wurtzite CdS (P63mc) with Cl on 6.25% of the S sites (1.2×10²¹ cm⁻³), periodic array of neutral dopants, at the undoped r2SCAN+rVV10 lattice, no spin-orbit coupling by TASK on r²SCAN geometries (remark: not checked against measurements) -> penetration of the Fermi level into the rigid conduction band of the undoped host filled with as many electrons 1.203 eV, electronic density of states at EF from the undoped band structure, rigidly filled with the same number of conduction electrons 2.4e+21 per eV per cm³
Mo_Al substitutional defect near the interface of amorphous Al2O3 on 1L MoS2, d = 2.3 Å from interface 1 into a-Al2O3, local coordination 4 × O by r²SCAN+rVV10 (remark: one site in one model; includes a wider rearrangement of the stack; not converged with the cell's size; the same calculation in HSE06 missed its lab check) -> effective electron correlation energy, U_eff, of the defect in charge state +2 0.57 eV, effective electron correlation energy, U_eff, of the defect in charge state +1 1.19 eV
H⁺ release from [Au(C3H4N2)(H2O)3]³⁺ to form [Au(C3H4N2)(OH)(H2O)2]²⁺ in aqueous solution, ligand, in any protonation state: imidazole by ωB97M-V/SMD//B3LYP-D4 with 12 explicit outer waters (remark: this method missed its lab check; the method's mean absolute error on like measurements is 1.6 log units) -> acid dissociation constant (pKa) at 25 °C -2.5, standard Gibbs free energy of reaction at 25 °C -14.1 kJ/mol
amorphous Ga2O3, O atom (bonded to 3 Ga; 3.53 Å from the defect) at interstitial H (charge -1; as a hydroxyl; nearest metals Ga at 2.5 Å, Ga at 2.5 Å, Ga at 2.7 Å, Ga at 2.9 Å and Ga at 3.1 Å) by HSE06 on r²SCAN geometries (remark: such values missed their lab check; a learned potential made the glass; metals trap two of the electrons) -> electric quadrupole coupling constant C_Q of the O-17 nucleus 4.42 MHz
interstitial O near the Al2O3/As-terminated In0.5Ga0.5As(001) interface, 3.1 Å into the In0.5Ga0.5As from interface 1, the upper As-terminated (001) face of In0.5Ga0.5As against Al2O3, bonded to 1 As + 1 Ga at charge 0, bonded to 1 Al + 1 Ga at charge -2 by TASK (remark: one site in one model; a metastable level in HSE06; not converged with the cell's size; its depth differs with its charge; the same calculation in HSE06 missed its lab check) -> defect transition level (0/-1) above EV of In0.5Ga0.5As 0.30 eV, defect transition level (-1/-2) above EV of In0.5Ga0.5As 0.65 eV
a free-standing (101) film of 6 cation layers cut from tetragonal (P42/nmc) ZrO2, indexed on a 3.6 × 3.6 × 5.2 Å cell, bare, doped with 1 Ca for Zr and 1 O vacancy per 45 Å² cell, dopants in the outermost cation layer by PBEsol on r²SCAN+rVV10 geometries (remark: the same calculation in r2SCAN+rVV10 missed its lab check; the doped film is only metastable with the dopants in the middle; includes a rearrangement of a face with the dopants in the middle) -> E_seg(Ca) vs. slab center, negative means segregation is favored -1.399 eV per Ca
gallium(III) nitride, complex formed by substitutional Cd on the Ga site and substitutional Sc on the Ga site (Cd_{Ga}–Sc_{Ga}), charge 0, spin 1/2, about Cs symmetry, nucleus: Ga with 4 N at 1.94 to 1.95 Å, 4.37 Å from the atom with the most spin, mean of 2 alike by DD-PBE0 on HSE06 geometries -> ⁶⁹Ga quadrupole coupling constant 2.49 MHz, atomic spin population (Voronoi partitioning) 0.000 electrons
aluminium nitride, complex formed by substitutional Si on the Al site and substitutional Zn on the Al site (Si_{Al}–Zn_{Al}), charge +1, spin 1/2, about C1 symmetry, nucleus: N with 3 Al at 1.85 to 1.89 Å and 1 Zn at 1.95 Å, 3.28 Å from the atom with the most spin by DD-PBE0 on HSE06 geometries -> isotropic part of the nitrogen-14 hyperfine tensor 2.83 MHz, axial part b of the ¹⁴N hyperfine interaction (A∥ = a_iso + 2b) 3.77 MHz, CQ(¹⁴N) 1.16 MHz, atomic spin population (Voronoi partitioning) 0.070 electrons